DFT results

Na2CoSnO4 (C2/m), biaxially strained by +1% in the (001) plane | r2SCAN meta-GGA | electron effective mass m*: 0.49 m_0
VOBr, nanosheet | DFT (PBE) | density of electronic states g(E) within roughly 0.2 eV on either side of the Fermi level: 0.769 states/eV per atom | spin polarization ratio near the Fermi energy: 99.95 % | maximum spin magnetic moment on a single atom: 1.848 Bohr magnetons
hexagonal close-packed Al, biaxially strained by +1% in the (0001) plane | DFT (PBEsol) (remark: without LO-TO splitting) | highest phonon wavenumber at q = 0 (without LO–TO splitting): 312 cm-1
ordered Mg0.5Zn0.5O (Pmn2_1), -2% uniaxial deformation along [010] | MACE-MPA-0 (machine-learned potential) | strain energy per atom: 1.876 meV/atom | σ (uniaxial, tension positive): -2.416 GPa
gamma-In2S3 (P-3m1) | PBE0 | calculated bandgap energy: 2.01 eV; vs measured: In2S3 (γ, P-3m1): optical gap 1.88 eV (300 K, As-doped, absorption)
ZnPtF6 (R-3), +1% uniaxial deformation along [11-20] | DFT (PBEsol) | a: 5.001 Å | c-axis lattice parameter: 13.67 Å | D_calc: 6.268 g/cm^3 | average distance from each atom to its closest neighbor: 1.952 Å | d_min(Zn–first shell): 2.021 Å | longest Zn–neighbour distance in the first coordination sphere: 2.023 Å; vs measured: unstrained ZnPtF6 (LiSbF6 type, R-3): a = 4.98, c = 13.83 Å (powder), density 6.31 g/cm³ (powder)
CdHg5Te6 (Pm) | DFT (PBE) | ΔEf: -0.21 eV/atom
InGaCuO4 (R3m), +0.75% uniaxial deformation along [11-20] | DFT (PBE) | cell volume per atom: 12.1 Å³ per atom